Computed values

Formula & Symmetry & System & Functional & Result \\
\hline
LuBiO2 & R-3m & - & vdW-DF-C09 & density of states within about 0.2 eV of the Fermi energy 0.123 states/eV per atom \\
Pt$_3$Pd$_2$Cu & P$\bar{3}$m1 & pressurized to 6 GPa & LDA & density of states within about 0.2 eV of the Fermi energy 1.423 states/eV per atom \\
Nb$_2$PtAg$_3$ & Pmm2 & - & vdW-DF-cx & density of states within about 0.2 eV of the Fermi energy 0.483 states/eV per atom \\
LuYAsSb & R3m & - & optB88-vdW & density of states within about 0.2 eV of the Fermi energy 0.144 states/eV per atom \\
Mn$_2$Pd$_3$Ni & C2/m & - & AM05 & density of states within about 0.2 eV of the Fermi energy 0.685 states/eV per atom; spin polarisation in the vicinity of the Fermi level -31.46 %; largest single-site spin moment (m$_{max}$) 3.945 μB \\
Pt$_3$TeS$_3$Se$_2$ & P3m1 & (0001) in-plane biaxial strain of -3%, no out-of-plane cell relaxation & LDA & density of states within about 0.2 eV of the Fermi energy 0.225 states/eV per atom \\
Fe$_3$CoPdMn & P3m1 & pressurized to 10 GPa & LDA & density of states within about 0.2 eV of the Fermi energy 1.477 states/eV per atom; spin polarisation in the vicinity of the Fermi level -9.37 %; largest single-site spin moment (m$_{max}$) 2.726 μB \\
AuCu$_4$In & Cmmm & - & r2SCAN & density of states within about 0.2 eV of the Fermi energy 0.285 states/eV per atom \\